DFT results

GaScO3 in C2/m, #12, (010) in-plane biaxial strain of -2.4%; DFT (PBE); energy relative to the unstrained cell 12.70 meV/atom; mean in-plane stress, positive in tension -6.743 GPa
Hf2ZrTiO8 in Pmm2; r2SCAN meta-GGA; calculated band gap 3.08 eV
AlBa3As3 in Cmce, #64; HSE06@PBE; calculated band gap 1.28 eV
Bi3Sb in R3m, #160, +1.5% equibiaxial strain in (0001), other strain components zero; MS2; calculated band gap 0.00 eV